DFT results

According to r2SCAN ΔSCF on r2SCAN+rVV10 geometries, a surface Pd atom (bonded to 9 Pd, and to O of the adsorbate; level with the adsorbate-free surface's top heavy atom; one of 3 alike) beside reacted H2O2 (split into 2 × OH (on Pd)) on bare Pd(111) slab (adsorbed at a surface density of 0.95 × 10¹⁴ per cm²) (remark: other products may be lower) has a BE(Pd 3d5/2) relative to the Fermi edge with single-line experimental calibration of 335.31 eV, a Pd 3d5/2 chemical shift referenced to the substrate's own Pd 3d5/2 line of 0.22 eV, a Pd 3d5/2 XPS shift due to initial-state effects, measured from the substrate's own peak of 0.21 eV and a relaxation contribution to the Pd 3d5/2 chemical shift with respect to the substrate peak of 0.01 eV.